MACE-MPA-0 (machine-learned potential) run on ZnTaF6 (zinc tantalum fluoride) (P312) finished: cell volume per atom = 14.6 A^3/atom